Simulation summary

crystal & symmetry & system & theory & work function [eV] \\
\hline
(201)-oriented tetragonal HfNi₄As₂ surface & P4₂/mnm, #136 & without spin polarization & r²SCAN & 4.54 \\